First-principles data

crystal & functional & remark & result \\
\hline
gas-phase reaction Mg(NH2)2 → Mg(NH2) + NH2 & ωB97M-V//PBE0-D3(BJ) & not checked against measurements & enthalpy of bond dissociation at 298 K 359.8 kJ mol⁻¹; Gibbs energy change on reaction at 298 K and 1 bar 316 kJ mol⁻¹; Gibbs energy change on reaction at 500 K and 1 bar 286 kJ mol⁻¹; Gibbs energy change on reaction at 700 K and 1 bar 257 kJ mol⁻¹ \\
gas-phase reaction CH2 → CH + H & r2SCAN-D4//PBE0-D3(BJ) & the program warned about an electronic state & enthalpy of bond dissociation at 298 K 453.2 kJ mol⁻¹ \\
gas-phase reaction Ru(C2H4)(CO)4 → Ru(C2H4)(CO)3 + CO & PBE0-D3(BJ) & this method missed its lab check & enthalpy of bond dissociation at 298 K 146.2 kJ mol⁻¹; reaction entropy at a temperature of 298 K and a pressure of 1 bar 161 J/(mol K) \\
gas-phase reaction Hf(NCO)4 → Hf(NCO)3 + NCO & r2SCAN-D4//PBE0-D3(BJ) & not checked against measurements & enthalpy of bond dissociation at 298 K 517.4 kJ mol⁻¹ \\